Computed values

compound  space group  method  result
AcAgCdSe₃  Cmcm  r2SCAN meta-GGA  formation enthalpy -1.2 eV atom⁻¹
SrCa₂I₆  P3̄1m  r²SCAN+rVV10  ρ 4.05 g/cm³; signed distance to the hull of all other phases (positive above) 30 meV per atom; cohesive energy 3.53 eV atom⁻¹
NaMgBi  Pnma  r²SCAN+rVV10  magnetic moment per atom 0.0 Bohr magnetons per atom
ReGa3  P63/m  DFT (PBE)  formation enthalpy 0.2 eV atom⁻¹
YbRhIn₅  P4/mmm  r2SCAN meta-GGA  ρ 8.87 g/cm³; signed distance to the hull of all other phases (positive above) -26 meV per atom; cohesive energy 3.30 eV atom⁻¹; Fermi-level density of states 0.38 per eV per atom
LiBiO₂  Pccm  HSE06 hybrid DFT  calculated direct band gap 3.22 eV
ZrTc₂  Fd3̄m  r2SCAN meta-GGA  ω_log (r2SCAN) 12.4 meV; clean-limit London penetration depth (r2SCAN) 61 nm; coherence length ξ of the defect-free superconductor calculated with the r2SCAN functional 8 nm; relative spread of the superconducting gap Δk across the Fermi surface in r2SCAN 28 %; r2SCAN-calculated λ × mean-squared phonon energy 422 meV²
Y₃Ni₄Ga₇  Immm  r2SCAN meta-GGA  electron group velocity at the Fermi surface 4.21 10⁵ m/s
K₄NbSe₄F  P4̄3m  r2SCAN meta-GGA  calculated Kane energy EP of the lowest direct interband transition 1.02 eV
Cu₂HgSiTe₄  Pmm2  r²SCAN+rVV10  V/N 28 Å³/atom
CsSc(CO₃)₂  R3̄m  HSE06 hybrid DFT  magnetic moment per atom 0.0 Bohr magnetons per atom
Ba₂Mo₃As₃  P6̄m2  r²SCAN+rVV10  charge-current spin polarization Pj (majority spin positive) 0.0 %; rms electron velocity at the Fermi level 4.88 10⁵ m/s; minimum plasma frequency over all directions 0.94 eV; ρ0λ 80.6 10⁻¹⁶ Ω m²; ρ0λ along the optimal transport axis 35.4 10⁻¹⁶ Ω m²; ρ0λ along the worst transport axis 222.9 10⁻¹⁶ Ω m²